tetragonal Ru<sub>2</sub>VZr (P4/mmm) by vdW-DF (remark: doubtful: it includes the strain energy of another functional's geometry) → E<sub>mix</sub> (ref. VRu and ZrRu, both Pm-3m) 86.66 meV/atom